Calculated properties

| Crystal | Space group | Case | Theory | Remark | Result |
|---|---|---|---|---|---|
| dried amorphous SiO2, with strained, exposed Si and 1.4 free OH per nm² | - | surface O atom (bonded to 2 Si, and to Al of the adsorbate; 0.4 Å below the adsorbate-free surface's top heavy atom) beside intact adsorbed AlMe3, coverage 0.69 per nm² | PBEsol ΔSCF on r²SCAN+rVV10 geometries | its lab check passed, but had no case like this; one small patch, and a learned potential made the glass; the surface is metastable, as it has a lower form; partly dissociated, with a bond stretched by over 18%; at best metastable, as a reacted form is lower | O 1s core ionization energy (relative to the vacuum level of the surface with no adsorbate, calibrated using one experimental peak) 538.45 eV; O 1s relative binding energy (substrate line set to zero) 0.28 eV |
| SiH$_{3}$SiH$_{2}$SiH$_{2}$(ads) → SiH$_{3}$SiH$_{2}$(ads) + SiH$_{2}$(ads) on NbSi$_{2}$(10-12) with Si termination | - | - | harmonic transition-state theory on optB88-vdW//rev-vdW-DF2 | the same calculation in rev-vdW-DF2 missed its lab check on barriers | log10(k$_{1}$/s⁻¹), forward step, T = 200 °C 9.4; log10(k$_{1}$/s⁻¹), forward step, T = 300 °C 10.2; log10(k$_{1}$/s⁻¹), forward step, T = 400 °C 10.8; log10 of the reverse rate coefficient in s⁻¹ per surface site at 300 °C, for unit coverages of the reacting species 7.6 |
| amorphous oxide with a metal composition of In:Ga:Zn = 4:1:1 | - | O atom (bonded to 3 In and 1 Ga; 3.00 Å from the defect) at an O vacancy (charge 0; the missing O was bonded to 2 In and 2 Ga; nearest metals Ga at 1.5 Å, Ga at 1.7 Å, In at 2.3 Å, In at 2.4 Å and Ga at 3.4 Å) | r2SCAN | not checked against measurements; a learned potential made the glass; the structure isn't a minimum in HSE06; with the core hole its sign may differ | initial-state O 1s core-level shift (CLS) from the mean O binding energy in the defect-free film 0.24 eV; O 1s BE shift (initial state only, same atom, defective minus pristine) -0.06 eV |
| diamond(100)-(2×1), with one H on each dimer atom | - | surface C atom (bonded to H and 3 C; level with the surface's top heavy atom; one of 16 alike) | r²SCAN ΔSCF on r²SCAN+rVV10 geometries | - | C 1s binding energy (referenced to the vacuum level, calibrated to one measured line) 288.42 eV; C 1s relative binding energy (substrate line set to zero) 0.12 eV; initial-state C 1s chemical shift referenced to the substrate signal -0.07 eV; C 1s final-state shift vs. the substrate line 0.19 eV |
| 4H-polytype SiC, (0001) surface with bilayer steps, remaining dangling bonds terminated by H | - | reaction PH3(g) → PH2* + H* (dissociative adsorption; PH2 goes to the Si atom and H to the C atom) at an atom of a step's edge and the lower terrace's nearest (bare C and bare Si), 2.62 nm² slab cell | rev-vdW-DF2//r²SCAN+rVV10 | not checked against measurements | precursor-state adsorption energy before reaction (negative = bound) -1.47 eV; reaction energy with the separated reactants as the zero of energy, to the product -3.50 eV |
| amorphous In-Ga-Zn oxide (In:Ga:Zn = 4:2:3) | - | Zn atom (neighbours O at 1.93, 2.03, 2.31 and 2.31 Å; H at 1.61 Å; nearest metal In at 3.16 Å; 1.61 Å from the defect) at an O vacancy holding one H (charge -1; as H on metal; the missing O was bonded to 3 In and 1 Zn; nearest metals In at 1.9 Å, In at 2.2 Å, In at 2.2 Å, In at 2.4 Å and Zn at 2.9 Å) | LAK ΔSCF on r²SCAN geometries | not checked against measurements; a learned potential made the glass; it may ionize in a larger cell; metals trap two of the electrons, and in HSE06 such forms are almost never as stable as charge +1; without the cell's charged background, about 0.2 eV higher per unit of positive charge | Zn 2p chemical shift in binding energy, referenced to the average of all Zn sites in the defect-free film -0.32 eV |
| orthorhombic ZrSi (zirconium monosilicide) | No. 63 | off-center Si_Zr | PBEsol + defect scattering theory | not checked against measurements | isotropic average of the dilute-limit defect resistivity per at.% 34.6 μΩ cm per at.% |
| interstitial H near the a-HfO$_{2}$/a-In$_{2}$O$_{3}$ interface | - | 5.4 Å from interface 2 in a-HfO$_{2}$, bonded to 1 O for q = +1 and to 2 Hf for q = -1 | HISS | one site in one model; the same calculation in HSE06 missed its lab check | effective correlation energy U for defect charge q = 0 -4.73 eV |
| gas-phase reaction AlHF2 → AlF2 + H | - | - | PBE0-D3(BJ) | not checked against measurements | bond-breaking enthalpy at 298 K 339.2 kJ mol⁻¹; ΔrS(298 K, 1 bar) 115 J/(mol K) |
| the gas-phase dissociative electron attachment e⁻ + Zr(OMe)3 → Zr(OMe)2 + OCH3⁻ | - | - | ωB97M-V//ωB97X-D3(BJ) | not checked against measurements; a ground state's spin is unsure; spin-contaminated | thermochemical threshold at 0 K 3.62 eV |
| β-Si$_{3}$N$_{4}$(0001) with 6.0 OH and 6.0 NH per nm², after replacing 4.0 OH per nm² by F | - | lateral cell area of 1.50 nm² | r²SCAN+rVV10 | the starting surface has a lower form | valence-band maximum (VBM) of the upper half-slab on the absolute vacuum scale -6.41 eV; CBM of the slab's upper half vs. vacuum -1.07 eV |
| bare ruthenium(0001) | - | HfI4 adsorbed on a full inhibitor layer of ethanol (bound by EtOH → C2H5O* + ½ H2; 5.7 per nm²), at a gas pressure of 10 Pa, in a 1.57 nm² simulation cell | transition-state theory on optB88-vdW//r²SCAN+rVV10 | not checked against measurements; it binds more strongly between the inhibitors; rates may be too high at low temperature; with estimated vibrations | base-10 logarithm of the equilibrium fractional coverage of the intact adsorbate at 250 °C, without reactions -8.1 |
| InGaZnO4 | P2/m | P on O's site, with its cations ordered, on the O site with 3 In + 1 Zn neighbours at a mean 2.12 Å, net spin 0 μB at charge +7 and 1 μB at charge +6, in a metastable form at charge +7 | HISS | it has rearranged away from the named sites; one charge is never the lowest (negative U); an unsure charge correction | mass-weighted lattice relaxation ΔQ between the +7 and +6 charge states 8.62 amu^½ Å; largest single-atom relaxation between charge states +7 and +6 0.61 Å |
| single N-for-O substitution in an amorphous oxide with cation composition In:Ga:Zn = 2:3:1 | - | for E$_{F}$ at the conduction band minimum and ½N$_{2}$ and ½O$_{2}$ reservoirs, at the oxygen site formerly bound to gallium at 1.95 and 2.12 Å and indium at 2.13 and 2.30 Å | HSE06 | a learned potential made the glass; not checked against measurements, and a related check on crystals missed; a single hole may be bound too weakly; one site in one model | charged-state formation energy (q = 0) 4.79 eV |
| amorphous HfO2 with 6.7 OH per nm² | - | reaction Si(nPr)(OMe)3 → Si(nPr)(OMe)2* + OMe* (with further changes of bonds; Si(nPr)(OMe)3 = trimethoxy(propyl)silane), 1.19 nm² cell | optB88-vdW//r²SCAN+rVV10 | r2SCAN+rVV10 missed its lab check on barriers; a lower path may exist; one patch of a glass that a learned potential made | barrier height measured from the adsorbed state 0.90 eV; E$_{TS}$ relative to the separated reactants -0.68 eV |
| F-43m SiGe with [Ga_Ge] = 1.5×10²¹ cm⁻³ (6.25% of Ge sites) | - | ordered alloy supercell, periodic charge-neutral doping, pristine r2SCAN lattice constants, SOC not included | r2SCAN | not checked against measurements | band velocity renormalization v/v$_{undoped}$ at the Fermi surface (corrected for Brillouin-zone folding) 1; band-unfolding weight on the Fermi surface 86 %; fraction of the band's weight on gallium at the Fermi surface 7.9 %; contribution of the replaced host atom to the band at the Fermi surface before doping 3.7 % |
| bare Ru(0001) vs. methylated amorphous SiO$_{2}$ standing in for SiOCH, σ(Si-CH$_{3}$) = 2.8 nm⁻², σ(OH) = 1.4 nm⁻² | - | initial uptake of bis(2,4-dimethylpentadienyl)ruthenium after the inhibitor (dimethylamino)trimethylsilane (100 Pa; a full layer wherever it stays), p$_{precursor}$ = 10 Pa | transition-state theory on rev-vdW-DF2//r²SCAN+rVV10 (no better than guessing on published processes) | this method missed its lab check on sticking probabilities; first steps on ideal surfaces, not a film's selectivity; one patch of a glass that a learned potential made; the slab may have a lower form; this approach missed its lab check on selectivity; uptake on Ru(0001) may be too high | orders of magnitude by which uptake on Ru(0001) is faster than on SiOCH at 150 °C 2.3; orders of magnitude by which uptake on Ru(0001) is faster than on SiOCH at 250 °C 1.5; orders of magnitude by which uptake on Ru(0001) is faster than on SiOCH at 350 °C 1.0 |
| w-AlN:La with La at 16.7% of cation sites | - | (0001) film, +2% biaxial strain, one Al$_{40}$La$_{8}$N$_{48}$ SQS, single-domain | PBEsol | not checked against measurements | piezoelectric stress constant e33 1.68 C/m2; piezoelectric stress constant e31 -0.55 C/m2; piezoelectric stress constant e15 -0.45 C/m2; e$_{31}$,f -1.20 C/m2 |
| an isolated pair of neutral K and Ba atoms | - | lowest electronic state found, head-on collision, by centre-of-mass energy | scalar-relativistic LDA | not checked against measurements | distance of closest approach at 1000 eV 0.604 Å; distance of closest approach at 3000 eV 0.4148 Å |
| rutile tin(IV) oxide | - | Si atom occupying a Sn lattice site, charge +1, spin 1/2, about C2v symmetry, nucleus: Sn with 6 O at 2.05 to 2.12 Å, 3.64 Å from the atom with the most spin, mean of 2 alike | HSE06 | the isotropic part lacks core polarization | isotropic ¹¹⁹Sn hyperfine coupling constant A$_{iso}$ 15.8 MHz; A$_{dip}$(¹¹⁹Sn) (A∥ = A$_{iso}$ + 2A_dip) -0.51 MHz |
| the gas-phase silylation TiCl4 + SiH4 → Ti(SiH3)Cl3 + HCl | - | - | PW6B95-D3(BJ)//ωB97X-D3(BJ) | not checked against measurements | Δ$_{r}$H(298 K) 154.2 kJ mol⁻¹ |
| free pair of neutral bromine and strontium atoms | - | for the lowest-energy unrestricted determinant found | scalar-relativistic MP2 | unlike r2SCAN's | number of unpaired electrons (n$_{α}$ − n$_{β}$) at r = 1.3 Å 1 |
| Br in place of one N atom 4.3 Å below the TiN(100) surface | - | - | RPBE on rescaled rev-vdW-DF2 geometries | the same calculation in rev-vdW-DF2 missed its lab check on pure metals | substitution energy (Br taken from gaseous HBr minus ½ H2, N returned to gaseous NH3 minus 3/2 H2) 6.35 eV |
| amorphous In-Ga-Zn oxide (In:Ga:Zn = 5:1:6) | - | O atom (neighbours Zn at 1.95 Å (which has 4 O), Zn at 1.96 Å (4 O), Zn at 1.98 Å (4 O), In at 2.30 Å (5 O)), defect-free, quenched sample 4 | r²SCAN ΔSCF | not checked against measurements; a learned potential made the glass | O 1s chemical shift in binding energy, referenced to the average of all O sites in the defect-free film 0.31 eV |